| compound | theory | remark | result |
|---|---|---|---|
| asymmetric 43.2° grain boundary (5 -8 4)/(-10 -2 1) (Σ35) in L12 Ni3Si | r2SCAN meta-GGA | not checked against measurements; may depend on the cell's size | GBE 1.52 J/m^2 |
| gas-phase dissociative ionization e⁻ + BMe(NEt2) → B(NEt2) + CH3⁺ + 2 e⁻ | ωB97M-V//ωB97X-D3(BJ) | not checked against measurements | thermochemical threshold at 0 K 12.55 eV |